Computed values

Q: What does r2SCAN meta-GGA give for a (001)-oriented surface of TaNiB2 (Pnma, #62) (12.2 Å thick)?
A: The surface formation energy is 3.1 J/m2.

Q: What does GGA-PBE give for a (110)-oriented surface of IrNiSi2 (Pmc21, #26) (8.7 Å thick)?
A: The surface formation energy is 1.6 J/m2.

Task: estimate the MACE-MPA-0 (machine-learned potential) result for a (110)-oriented surface of CoPt2Ni (Pmmm, #47) (6.5 Å thick).
Answer: surface formation energy 1.7 J/m2

Task: estimate the GGA-PBE result for a (110)-oriented surface of CdPdO2 (Pmna, #53) (5.3 Å thick).
Answer: surface formation energy 0.9 J/m2

Measurements on NbC (Fm-3m) find a mean surface energy of 2.35 J/m².
Task: estimate the MACE-MPA-0 (machine-learned potential) result for a (10-10)-oriented surface of NbC (P63/mmc, #194) (5.4 Å thick).
Answer: surface formation energy 2.3 J/m2

Q: What does RPBE give for a (001)-oriented surface of VW2Si6 (Fmmm, #69) (20.4 Å thick) (remark: doubtful: it includes the strain energy of another functional's geometry)?
A: The surface formation energy is 2.1 J/m2.

Task: estimate the DFT-LDA result for a (010)-oriented surface of TiTa3NbC5 (Imm2, #44) (4.4 Å thick) (remark: doubtful: it includes the strain energy of another functional's geometry).
Answer: surface formation energy 2.3 J/m2

Q: What does r2SCAN meta-GGA give for a (11-20)-oriented surface of Cd2HgSeTe2 (P3m1, #156) (9.0 Å thick) (remark: doubtful: it includes the strain energy of another functional's geometry)?
A: The surface formation energy is 0.2 J/m2.

Task: estimate the MACE-MPA-0 (machine-learned potential) result for the (010) surface of KHS (P21/m) (7.3 Å film).
Answer: surface formation energy 0.2 J/m2

Q: What does r2SCAN+SOC give for a (010)-oriented surface of Pt3Se2Te4 (Cm, #8) (6.0 Å thick) (remark: doubtful: it includes the strain energy of another functional's geometry)?
A: The surface formation energy is 0.8 J/m2.

Task: estimate the vdW-DF-C09 result for a (001)-oriented surface of rutile HfO2 (P42/mnm, #136) (4.8 Å thick) (remark: doubtful: it includes the strain energy of another functional's geometry).
Answer: surface formation energy 2.7 J/m2

Task: estimate the MACE-MPA-0+D3(BJ) (machine-learned potential) result for a (001)-oriented surface of ZnSn2O5 (Cmcm, #63) (15.4 Å thick).
Answer: surface formation energy 1.7 J/m2

Task: estimate the MACE-MPA-0 (machine-learned potential) result for a (100)-oriented surface of Ga3PAs2 (I-4m2, #119) (5.9 Å thick).
Answer: surface formation energy 0.6 J/m2

Task: estimate the GGA-PBEsol result for the (100) surface of RuO2 (P42/mnm) (8.9 Å film).
Answer: surface formation energy 1.7 J/m2

Task: estimate the MACE-MPA-0 (machine-learned potential) result for a (11-20)-oriented surface of MnFePtNi (R3m, #160) (8.0 Å thick) (remark: not the ground state).
Answer: surface formation energy 2.1 J/m2

Task: estimate the PET-MAD-S 1.6 (machine-learned potential) result for a (100)-oriented surface of Ru2CSi (P21, #4) (13.2 Å thick).
Answer: surface formation energy 2.2 J/m2